Computed values

Within RPBE energies in a Boltzmann average over cells with 0 to 3 CO, Rh(111) (T = 285 °C) is found to have a θ_CO of 0.27 ML.